Computed values

r2SCAN+D3(BJ) gives Al substituting for Se (site 1 of 2) in epsilon-InSe (P-6m2) (1 in 16) (remark: doubtful: the moment doesn't fit the electron count, so bands are partly filled on this k-mesh) a calculated E_gap (HOMO-LUMO) of 0.000 eV.
PBEsol gives a (1 1 0)-oriented surface of tetragonal SrGeN2 (I-42d, #122) (4.0 Å film) an E_vac − E_CBM of 2.4 eV.
r2SCAN gives the (001) surface of Mg4In4Sn (I4/mmm) (6.6 Å film) a workfunction of 4.0 eV.
HSE06 predicts that a (1 1 0)-oriented surface of monoclinic CaCoTeO5 (C2/c, #15) (10.1 Å film) has a calculated band-gap energy of 3.0 eV.
HSE06 gives Cd_Ga in cubic Fr2AgGaF6 (Fm-3m, #225) (1 in 4) a calculated largest Eg near the Fermi energy of 3.684 eV, a calculated E_gap (HOMO-LUMO) of 0.000 eV, a net spin magnetic moment per cell of 1 μB and a maximum site-projected spin moment of 0.211 μB.
HSE06 predicts that a neutral C vacancy in Zr4GaGeC2 (P-6m2) (32-atom cell) has a density of states N(E) averaged over approximately EF ± 0.4 eV of 0.331 states/eV per atom.
r2SCAN gives the (001) surface of AlVO4 (C2/m) (6.0 Å film) an E_vac − E_CBM of 4.6 eV.
HISS predicts that a (1 0 0)-oriented surface of tetragonal LaPt2Zn2 (I4/mmm, #139) (6.0 Å film) (remark: doubtful: it includes the strain energy of another functional's geometry) has a surface energy γ of 1.2 J/m2.
HSE06 predicts that a (10-10)-oriented surface of hexagonal Ag5Se (P-62m, #189) (13.1 Å film) has a calculated band-gap energy of 0.0 eV.
PBEsol predicts that As_Sb (site 2 of 3) in monoclinic Y6Sb5Se (C2/m, #12) (1 in 15) has a density of states N(E) averaged over approximately EF ± 0.4 eV of 0.230 states/eV per atom.
r2SCAN gives a (1 0 0)-oriented surface of tetragonal Ir4Pt5 (I4/mmm, #139) (8.2 Å film) a calculated band-gap energy of 0.0 eV.
r2SCAN+rVV10 predicts that Hf_Nb in orthorhombic NbW2Ge2Si4 (Fmm2, #42) (1 in 4) has a density of states N(E) averaged over approximately EF ± 0.4 eV of 0.209 states/eV per atom.
PBEsol gives rhombohedral MgCd2Hg2Te5 (R3m, #160) (remark: doubtful: the gap is so narrow that the bands may be crossed or inverted) a calculated band-gap energy of 0.1 eV.
HSE06 predicts that a (11-20) film of Y2PtTe (about 10 Å thick (on the ordered crystal's own axes), with Sn for the outermost Pt) has a density of states N(E) averaged over approximately EF ± 0.2 eV of 0.550 states/eV per atom.
optPBE-vdW predicts that a (0 0 1)-oriented surface of tetragonal TaPd2 (I4/mmm, #139) (12.5 Å film) has a workfunction of 5.2 eV.
HSE06 gives a (0 1 0)-oriented surface of monoclinic Ru2CoNiGe4 (Cm, #8) (3.7 Å film) (remark: doubtful: it includes the strain energy of another functional's geometry) a surface energy γ of 1.6 J/m2.
rev-vdW-DF2 predicts that monoclinic ZrSnS4 (C2/c, #15) has a ΔHf of -1.0 eV per atom.
PET-OMAD-S (machine-learned potential) gives tetragonal Zr2TiSi2 (P4/mbm, #127) a Hill shear modulus of 71.00 GPa, an E_Hill of 180.0 GPa, an elastic tensor component C11 of 209.5 GPa, an elastic tensor component C12 of 90.44 GPa, an elastic tensor component C13 of 97.59 GPa and an elastic tensor component C33 of 175.2 GPa.
LDA gives a (001) surface slab of Pt6Ni2Al (about 8 Å thick (on the ordered crystal's own axes), with Rh for the outermost Pt) a density of states N(E) averaged over approximately EF ± 0.2 eV of 1.717 states/eV per atom.
LDA gives a (11-20)-oriented surface of rhombohedral Ba2PtAl2 (R-3m, #166) (4.3 Å film) a workfunction of 1.8 eV.
r2SCAN predicts that Si substituting for Ge in LiScPtGe (F-43m) (1 in 8) has an a-axis length of 6.248 Å, an avg. dopant–NN distance (8 neighbors) of 2.669 Å and a change in cell volume per atom of -0.472 %.
PBEsol gives V_Y[0] (site 3 of 3) in rhombohedral LaY3O6 (R3, #146) (70-atom cell, from the pure elements) an E_form of 13.3 eV.
HSE06 gives CoPt2Ni3 (P3m1) (remark: doubtful: it includes the strain energy of another functional's geometry) a ΔHf of -0.2 eV per atom.
PBEsol predicts that the (100) surface of Pb2SSe (P4/nmm) (13.0 Å film) has a surface energy γ of 0.4 J/m2.
MGGAC gives a (1 0 0)-oriented surface of monoclinic CaTi2WO8 (C2/m, #12) (7.0 Å film) an ionization energy of 7.8 eV.
GFN1-xTB (tight binding) gives rhombohedral In3Ga4P7 (R3m, #160) a Hill shear modulus of 32.69 GPa, an E_Hill of 85.01 GPa, an elastic tensor component C11 of 116.7 GPa, an elastic tensor component C12 of 47.42 GPa, an elastic tensor component C13 of 43.48 GPa and an elastic tensor component C33 of 137.7 GPa.
r2SCAN predicts that a neutral Te-on-Li antisite (6-fold site) in Li2MnTeO6 (C2) (30-atom cell) has a mean outward displacement of first-shell atoms from the defect site of -0.011 Å and a largest displacement magnitude among host-lattice atoms of 0.426 Å.
r2SCAN-L predicts that Ga_Fe in orthorhombic FeAl6 (Cmcm, #63) (1 in 4) has a density of states N(E) averaged over approximately EF ± 0.4 eV of 0.430 states/eV per atom.
HSE06 gives V_Al[0] in orthorhombic LaIrAl (Pnma, #62) (24-atom cell) a density of states N(E) averaged over approximately EF ± 0.4 eV of 0.502 states/eV per atom.
HSE06 predicts that a (1 1 0)-oriented surface of tetragonal HfTiAuCu (P4mm, #99) (11.6 Å film) (remark: doubtful: it includes the strain energy of another functional's geometry) has a surface energy γ of 1.8 J/m2.
PBEsol predicts that a (1 0 0)-oriented surface of tetragonal ScAsS (P4/nmm, #129) (7.3 Å film) has a surface energy γ of 0.8 J/m2.
r2SCAN predicts that hexagonal ScPdGa (P-62m, #189) has a density of states N(E) averaged over approximately EF ± 0.2 eV of 0.621 states/eV per atom.